| compound | symmetry | system | functional | band gap with the 4f electrons by r2SCAN+U [eV] |
|---|---|---|---|---|
| Eu3PbO | Pm-3m | U: 5, valence: 2 | r2SCAN+U, with Eu²⁺ and U = 5 eV | 0.00 |
| NaSmSe2 | R-3m | U: 5, valence: 3 | r2SCAN+U, with Sm³⁺ and U = 5 eV | 0.95 |